Crystal  Space group  Functional  E_f [eV atom⁻¹]
cesium zinc gallium fluoride CsZnGaF6  #74  DFT-r2SCAN  -2.9
CsTlHI3  #63  r2SCAN+rVV10  -0.8
Y2Cu3Al9 intermetallic  #15  DFT-r2SCAN  -0.3
CoRuGaAl intermetallic  #216  DFT-r2SCAN  -0.5